DFT-PBE run on ZnWO₃ (zinc tungsten oxide) (space group C2/m, no. 12) finished: mean atomic volume = 11.7 Å³/atom